Simulation summary

When a defect pair of the H interstitial and a Si-site vacancy in 4H-SiC (lowest formation energy configuration for each q) is calculated with hybrid DFT (HSE06) (remark: not checked against measurements), the formation energy relative to the unstrained crystal at -1.5% hydrostatic volume strain, charge -2, Fermi energy at the valence band edge is 80 meV, the formation energy relative to the unstrained crystal at +1.5% hydrostatic volume strain, charge -2, Fermi energy at the valence band edge is -93 meV, the ΔE_form (-2% biaxial strain, (001) plane, q = -2, EF at VBM) is -65 meV, the ΔE_form (+2% biaxial strain, (001) plane, q = -2, EF at VBM) is -434 meV, the formation energy at -1% strain under [100] uniaxial stress relative to the unstrained crystal, charge state -2, energetically most favourable orientation, Fermi level at the valence band maximum is -130 meV and the formation energy at +1% strain under [100] uniaxial stress relative to the unstrained crystal, charge state -2, energetically most favourable orientation, Fermi level at the valence band maximum is -130 meV.
When a 4-atom W cluster on bare monoclinic WO3(001) (unreacted with the surface) is calculated with HSE06+D3(BJ)//r2SCAN+rVV10 (remark: the same calculation in r2SCAN+rVV10 missed its lab check; may include a change of the surface itself; an atom lies within the surface; rests on an intact structure that is metastable against reacting with the surface; the program warned about an electronic state), the ΔE(upright or heaped − flat-lying) is 0.22 eV.
We ran rev-vdW-DF2//r2SCAN+rVV10 on the etch step *Ga + *NH2 + HF(g) + NH3(g) → *Ga-F + NH3(g) + NH3(g) (HF turning NH2 into NH3, with NH3 as the proton's relay) on GaN(0001) (0.75 ML NH₂ + 0.25 ML NH₃, occupying all Ga top sites) (simulation cell with a 1.05 nm² cross-section parallel to the surface) (remark: not checked against measurements; the polar slab has an unscreened field) and found that its E_ads of both molecules together before reaction (negative if bound) is -1.04 eV, its reaction energy at infinite separation of both reactants and products is -1.25 eV, its best-site net reaction energy including product desorption, relative to the separated reactants is -1.25 eV and its final-state energy before desorption, relative to the separated reactants is -0.28 eV.
When a free-standing (-111) film of 6 cation layers cut from monoclinic (P21/c) HfO2 (with 2 H2O taken up on each face, doped with 2 Al for Hf and 1 O vacancy per 44 Å² cell, dopants in the second cation layer) is calculated with one-shot HSE06 on r2SCAN+rVV10 orbitals and geometries (remark: the same calculation in r2SCAN+rVV10 missed its lab check), the E_seg (referenced to the film center, negative if favorable) is -0.323 eV per Al.
When Mo at the Mg position in Mg1 Se4 Zn3 (P4̄3m) (alloy with ordered site occupancies) is calculated with hybrid DFT (HSE06), the E_ZPL (electron capture, initial charge +2) is 1.62 eV, the structural relaxation energy after a defect of charge +2 captures an electron is 0.50 eV, the mean energy of the phonons coupled to electron capture by a center of charge +2 is 23 meV, the lower bound on the Huang–Rhys factor S for electron capture in charge state +2 is 21.6, the classical activation energy for non-radiative electron capture by a centre of charge +2 is 0.63 eV and the Eem (radiative e⁻ capture, initial charge +2) is 1.12 eV.
When the AlCl₃F* → AlCl₂F* + Cl* step on Al-terminated D0₂₃-ZrAl₃(110) is calculated with rev-vdW-DF2 (remark: this method puts whole depositions too far uphill), the surface reaction energy ΔE, each adsorbate in its own cell is -0.46 eV.
We ran DFT (r2SCAN) on amorphous Ni₆₀Nb₄₀ with one Ni atom replaced by Y (averaged over sites) (remark: not checked against measurements; a learned potential made the glass; only 2 sites gave a value) and found that its substitutional formation energy referenced to bulk Y and bulk Ni is 1.97 eV.
We ran r2SCAN+rVV10 on zinc blende ZnO doped with 16.7% Co on the cation sites (0 GPa, Zn₄₀Co₈O₄₈ quasirandom supercell, single configuration) (remark: not checked against measurements; an electronic state is unsure) and found that its a lattice parameter is 4.538 angstrom.